When AlTaO4 [P21] is calculated with mBJ, the CBM effective mass is 2.70 m0.
We ran r2SCAN on orthorhombic GaAl2N3 [Immm] and found that its CBM effective mass is 0.38 m0.
We ran GLLB-SC on monoclinic Ge3SiO8 [C2/m] (-2.4% uniaxial strain along [001]) and found that its CBM effective mass is 0.34 m0.
When monoclinic MgHg3Zn4S8 [Pm] (+2.25% uniaxial strain along [100]) is calculated with LDA, the CBM effective mass is 0.09 m0.